[PBEsol] trigonal MoWC(11-20) surface (P3m1, no. 156), 4.6 Å thick film: work function φ = 4.17 eV
[PBE] CsCl-type RuSc(110) surface, 13.6 Å thick film: work function φ = 4.12 eV
[LDA] monoclinic ordered NiGe0.5Si0.5(001) surface (P2_1/m, no. 11), 17.3 Å thick film: work function φ = 4.70 eV
[RPBE] rock-salt scandium antimonide(001) surface, 8.8 Å thick film: work function φ = 4.01 eV